First-principles data

MnCoSn4 in I4/m, #87 by r2SCAN -> average net Bader charge per Mn atom 0.48 e, average net Bader charge per Co atom -0.37 e, average net Bader charge per Sn atom -0.03 e